Computed values

formula	symmetry	system	theory	calculated smallest direct gap [eV]
hexagonal CsBeSb	P$\bar{6}$m2	-	rSCAN	1.117
rhombohedral AlBNAs	R3m	-3% biaxial strain in the (11-20) plane, other dimensions held	HSE06	1.679
rhombohedral Cd$_2$AlBiO$_6$	R3	-	PBE0+SOC	2.792
rocksalt radium selenide	-	-	HSE06	3.189
monoclinic PNO$_2$Br$_6$	C2/m	-	HISS	1.562
Y3ScO6	R-3	+1% uniaxial strain along [11-20]	HISS	7.024
rhombohedral ordered Mg$_{0.8}$Zn$_{0.2}$O	R$\bar{3}$m	-	HSE06	5.313
Zn5SeTe4	I-4m2	-	HSE06	2.090